gaseous SnCl3(OCH2CF3), name: trichloro(2,2,2-trifluoroethoxo)tin by binary-encounter-Bethe (BEB) theory on G0W0 levels//ωB97X-D3(BJ) (remark: not checked against measurements) => electron energy at the ionization cross section maximum 83 eV
lone Ir adatom on stepped Ag(111) at the B step (triangular microfacet) by RPBE (remark: the adatom is metastable, as it's lower once it enters or rearranges the surface; functionals disagree on its spin) => energy at the lower step edge relative to the terrace -0.828 eV
bixbyite Y₂O₃, S–vacancy defect pair (S_O–V_O), in the lowest form on its migration path by HSE06 (remark: a rival form or path lies close; not checked against measurements) => lowest of the three principal elastic dipole components, charge +2, Fermi level pinned to the VBM (positive = lattice dilation) 1.7 eV, middle of the three eigenvalues of the elastic dipole P, charge state q = +2, Fermi level pinned at the VBM, P > 0 for expansion 11.4 eV, most positive principal value of the elastic dipole tensor for charge state +2, Fermi level pinned at the VBM (positive for an expansive defect) 17.1 eV
(0001)-oriented β-Si₃N₄ with surface concentrations of 6.0 × 10¹⁴ NH₂/cm² and 6.0 × 10¹⁴ NH/cm², Cl atom (in Cl3H5HfN3Ti; bonded to Ti; one of 2 alike) of the adsorbed product of the step Hf-N-H* + TiCl4 → Hf-N-TiCl3* + HCl (earlier: HfCl4 binds at N-H and loses Cl as HCl, then NH3 replaces the grafted group's Cl with NH2, releasing HCl (three times)), coverage 0.67 per nm² by r2SCAN ΔSCF on r2SCAN+rVV10 geometries (remark: not checked against measurements; the product may have lower forms) => Cl 2p3/2 XPS chemical shift referenced to the Cl atom bonded to Ti in the free TiCl₄ molecule -4.29 eV, Cl 2p3/2 binding-energy shift excluding final-state relaxation, relative to Cl bound to Ti in gaseous TiCl₄ -3.32 eV, final-state relaxation contribution to the Cl 2p3/2 chemical shift from chlorine bonded to titanium in the free TiCl₄ molecule -0.97 eV